Calculated properties

r²SCAN gives Al₂CaTe₄ in No. 125 ((001) biaxial strain, ε = +1%) (remark: without LO-TO splitting) a top optical phonon of 370 cm⁻¹.